cobalt(II) hexafluoroantimonate (CoSb2F12) (P-1, no. 2) by HSE06 -> computed least direct gap 4.61 eV, computed band gap with spin-orbit coupling 4.61 eV
RhNi4Mn (C2/m, no. 12) by r2SCAN -> site moments (Mn) 3.64 μB, site moments (Rh) 0.67 μB
AuY2C (P63/mmc, no. 194) by r2SCAN -> permittivity at 633 nm (ε1) 12, permittivity at 633 nm (ε2) 15
PrLaTl2S4 (P2/m, no. 10) by r2SCAN+rVV10 -> electron effective mass 1.20 m_e
SnCu2Na2S4 (C2/m, no. 12) by r2SCAN -> quadrupole coupling size (Cu) 11.3 MHz, highest NQR line (Cu) 5.71 MHz, field gradient Vzz (Sn) -2.79 ×10²¹ V/m², field gradient's asymmetry (Sn) 0.38
Rh5Ti (Cmmm, no. 65) by r2SCAN -> computed band gap 0.00 eV
TlAu2P (I-42d, no. 122) by r2SCAN+rVV10 -> formation energy -0.01 eV/atom
BiZnAg2 (P4/mmm, no. 123) by r2SCAN -> formation energy 0.11 eV/atom
TiRhZn2 (Pmmn) by r2SCAN -> shear modulus 62.9 GPa, Young's modulus 166 GPa, Poisson ratio 0.32, density 8.27 g/cm³, hydrostatic bulk modulus 154 GPa, universal anisotropy index 0.35
plumboselite (Pb3O5Se) (Cmc21, no. 36) by r2SCAN+SOC -> valence spin splitting 0.00 meV, conduction spin splitting 0.00 meV, conduction spin splitting coefficient α 0.06 eV Å
TlGeF5 (C2/c, no. 15) by HSE06 -> computed least direct gap 5.65 eV, computed band gap with spin-orbit coupling 5.53 eV, computed least direct gap with spin-orbit coupling 5.55 eV
BaVSi2O7 (I4/m) by r2SCAN+U -> magnetic moment 0.00 μB/atom